NbMnCaN₃ [Cc, #9] / r2SCAN / average volume per atom: 14.6 Å3/atom
Ga₂Os₃Mn₃ [P4̄m2, #115] / r2SCAN (remark: the magnetic order is undecided) / total magnetic moment per atom: 0.00 μB/atom
FeGe₂ [I4/mcm, #140] / r2SCAN / spin-spiral stabilization energy relative to the most stable collinear configuration: 0.0 meV per magnetic atom / spin-spiral twist rate q: 0 ° per nm / spin-spiral turn angle between the closest neighbors that turn, measured from collinear alignment: 0.00 ° / proportion of the spin-twist energy penalty cancelled by competing interactions: 65 %
Mn₃ScP₃ [Cm, #8] / r²SCAN+rVV10 / density: 4.66 g cm⁻³ / energy above the lowest-energy combination of other phases: 87 meV per atom / E_coh per atom: 4.43 eV atom⁻¹ / DOS at the Fermi level: 0.47 per eV per atom
WP [I4₁md, #109] / derived from r²SCAN and from the RPA on formation and cohesion (on r²SCAN's orbitals) / absolute deviation of the functional's formation energy E_f from the RPA value: 0.01 eV atom⁻¹
ZrFeP [P-62m] / r2SCAN / largest atomic magnetic moment: 2.15 Bohr magnetons / μ_0M_s: 0.00 T / Fermi-level spin polarization magnitude: 0.00 % / E(lowest non-FM order) − E(FM): -88 meV per magnetic atom
CaZrSe3 [P21/m] / r2SCAN / calculated minimum direct energy gap: 0.96 eV
α-CF4 [C2/c] / G0W0 with the Bethe-Salpeter equation (from r²SCAN) / calculated optical bandgap at the G0W0/BSE level: 12.29 eV / energy of the lowest-lying direct excitonic state at the G₀W₀+BSE level: 12.36 eV / calculated electron–hole binding energy counted in the optical gap E_opt: 3.15 eV
RhMnGdSrO₆ [P2₁, #4] / r²SCAN+U / average volume per atom: 11.5 Å3/atom
Al₄As₂Se₃ [Fdd2, #43] / r²SCAN+rVV10 / total magnetic moment per atom: 0.00 μB/atom
α-B₂O₃ [P3₁21, #152] / r2SCAN / shear modulus G: 50 GPa / E-modulus: 114 GPa; vs measured: B2O3 (amorphous): Young's modulus = 17 GPa; B2O3 (amorphous, glass): shear modulus = 6.55 GPa (298 K)
Mn₂CoZnMgLiO₈ [Cmc2₁, #36] / r²SCAN+U / calculated band gap after complete Li removal: 1.30 eV
VInO₄ [Pban, #50] / HSE06 / calculated VBM–CBM gap: 2.44 eV
CuCoVTiCa [Cmcm, #63] / r2SCAN / density: 4.72 g cm⁻³ / energy above the lowest-energy combination of other phases: 211 meV per atom / E_coh per atom: 4.01 eV atom⁻¹ / DOS at the Fermi level: 0.76 per eV per atom
Fe7Mo3O18 [P42/mcm] / r²SCAN+U / enthalpy of formation: -1.71 eV atom⁻¹
In₂B₃ [C2/m, #12] / r2SCAN / enthalpy of formation: 0.04 eV atom⁻¹
MnCaO₂ [C2/c, #15] / r²SCAN+U / enthalpy of formation: -2.61 eV atom⁻¹
Ga₅Cr [P1̄, #2] / r2SCAN / enthalpy of formation: 0.01 eV atom⁻¹
GeIr₂O₅ [Cc, #9] / r2SCAN / total magnetic moment per atom: 0.00 μB/atom
AsSe2 [C2] / r²SCAN+rVV10 / density: 4.87 g cm⁻³ / energy above the lowest-energy combination of other phases: 15 meV per atom / E_coh per atom: 2.92 eV atom⁻¹
GaFeNi₂ [Fm3̄m, #225], (111) slab / r2SCAN / surface energy: 2.03 J m⁻²
WHfSi [Pnma, #62], (001) slab / r2SCAN / surface energy: 2.67 J m⁻²
VNbS₃ [P3̄c1, #165] / r²SCAN+rVV10 / enthalpy of formation: -1.36 eV atom⁻¹
Rb2VI4Cl2 [C2/m] / a test of r²SCAN+U+rVV10's magnetic order (no splitting calculated) (remark: not an altermagnet) / HSE06-calculated average altermagnetic (AM) splitting of opposite-spin bands: 0.000 eV
Hf3O5 [P-1] / r2SCAN / average volume per atom: 12.2 Å3/atom
FeYC [P4₂/mmc, #131] / PBEsol (remark: the magnetic order is undecided) / largest atomic magnetic moment: 1.14 Bohr magnetons / μ_0M_s: 0.29 T / Fermi-level spin polarization magnitude: 42 % / E(lowest non-FM order) − E(FM): 0.0 meV per magnetic atom
CoPrO₃ [Cmcm, #63] / r²SCAN+U (remark: 4f moments left out) / total magnetic moment per atom: 0.00 μB/atom
Ti₂HfO₅ [Cmc2₁, #36] / r²SCAN+U / enthalpy of formation: -3.39 eV atom⁻¹
RuAgLaO₄ [Pmc2₁, #26] / r2SCAN / density: 7.12 g cm⁻³ / energy above the lowest-energy combination of other phases: 33 meV per atom / E_coh per atom: 5.41 eV atom⁻¹ / DOS at the Fermi level: 0.06 per eV per atom
Al₅GaBe₂Si₂N₁₀ [P2₁, #4] / G0W0@r²SCAN (with r²SCAN's spin-orbit coupling added) / calculated min. direct gap (G0W0, incl. SOC): 6.66 eV
WNbSrO₆ [P4/nmm, #129] / r2SCAN / total magnetic moment per atom: 0.00 μB/atom
BeWB [P6̄m2, #187] / r2SCAN / density: 12.21 g cm⁻³ / E_coh per atom: 6.27 eV atom⁻¹ / DOS at the Fermi level: 0.251 per eV per atom